Computed values

Calculations on BeCd₂SeTe₂ [I4̄m2] with DFT-PBEsol (remark: doubtful) yield a static relative permittivity of 11.1.